{"formula": "tetragonal Ca-Ta-Rh compound CaTaRh", "sg": "P4/nmm, tetragonal", "xc": "r2SCAN meta-GGA", "450 nm reflectance [%]": 36, "550 nm reflectance [%]": 47, "633 nm reflectance [%]": 48, "650 nm reflectance [%]": 47}
{"formula": "monoclinic NaBeInBr4 (sodium beryllium indium bromide)", "sg": "P21/m, monoclinic", "xc": "r2SCAN+rVV10", "energy separation ΔE to the next valence band [eV]": 0.00}
{"formula": "tetragonal Nb8Co2RhSb4 (niobium cobalt rhodium antimonide)", "sg": "I-42m, tetragonal", "xc": "r2SCAN meta-GGA", "D(E_F) with spin-orbit interaction [per eV per atom]": 0.71}
{"formula": "tetragonal Sc-Ti-Rh compound ScTiRh6", "sg": "P4/mmm, tetragonal", "xc": "r2SCAN meta-GGA", "absolute value of the nuclear quadrupole coupling constant of titanium [MHz]": 0.457, "highest-frequency Ti NQR line [MHz]": 0.098}
{"formula": "orthorhombic KY(CN2)2", "sg": "Pbcn, orthorhombic", "xc": "r2SCAN meta-GGA", "3p orbital population per K atom (occupied states)": 6.0, "potassium 3p band centre (filled states only, valence band top at zero) [eV]": -12.37, "4d orbital population per Y atom (occupied states)": 1.3, "yttrium 4d band centre (filled states only, valence band top at zero) [eV]": -3.44, "2p orbital population per C atom (occupied states)": 1.9, "carbon 2p band centre (filled states only, valence band top at zero) [eV]": -4.32}
{"formula": "LaRh3Bi2", "sg": "P21/m", "xc": "r2SCAN meta-GGA", "shortest La–Rh distance [Å]": 2.63, "shortest Rh–Bi distance [Å]": 2.74, "d_NN(Rh–Rh) [Å]": 2.75}
{"formula": "CsNa2TlF6", "sg": "R3", "xc": "r2SCAN meta-GGA", "CBM effective mass [m0]": 0.90}
{"formula": "tetragonal BiAuOTe", "sg": "P4/nmm, tetragonal", "xc": "r2SCAN shifted to the HSE06 gap", "refractive index for 589 nm light polarised normal to the c axis": 3.51, "c-axis refractive index at 589 nm": 4.57}